Simulation summary

r2SCAN meta-GGA gives an O atom (bonded to 1 In and 3 Zn at 1.98 to 2.14 Å) in a-InGaZnO4 obtained at a quenching rate of 3 K ps⁻¹ (defect-free, quenched sample 1) (remark: such values missed their lab check; a learned potential made the glass) an electric quadrupole coupling constant C_Q of the O-17 nucleus of -1.55 MHz and an EFG tensor asymmetry of 0.39. PBEsol ΔSCF on r2SCAN+rVV10 geometries predicts that an O atom (in C2H6AlO3; bonded to O and C; accepting an H bond from O) of the adsorbed product of the step O-AlMe2* + O3 → O-AlMe(CH2-OOOH)* (earlier: AlMe3 monomer binds at O-H and loses Me as CH4) on α-cristobalite SiO2(101) slab with single (Q3) silanols at a coverage of 4.9 nm⁻² (coverage 0.61 per nm²) (remark: its lab check passed, but had no case like this; the product may have lower forms) has a BE(O 1s) relative to E_vac of the surface prior to adsorption (single-line experimental calibration) of 539.23 eV and a ΔBE(O 1s) vs. the substrate peak of 1.29 eV.